DFT results

1. p(2×2)-reconstructed Si(100) slab (initially adsorbate-free, tilted dimers) with HBr added at an areal density of 0.8 nm⁻², recoil ejection of Br from the surface, one trajectory with 4.988 eV imparted along the outward normal to the topmost atom, Br, held to the surface by 1 Br-Si bond, 1.18 nm² surface cell at 0 K: r²SCAN molecular dynamics Br rise (t = 16.19 fs) 0.54 Å, Br rise (t = 33.79 fs) 1.06 Å, Br rise (t = 53.59 fs) 1.55 Å, Br rise (t = 77.79 fs) 2.03 Å, Br rise (t = 106.39 fs) 2.50 Å, Br rise (t = 141.59 fs) 3.00 Å
2. CH3C(C)CHC(CH3)CO* fragmentation step giving CH3C(C)CHCCH3* + CO* on an Ru(0001) slab: optB88-vdW//rev-vdW-DF2 (remark: the same calculation in rev-vdW-DF2 missed its lab check) activation barrier relative to the adsorbed reactant 1.02 eV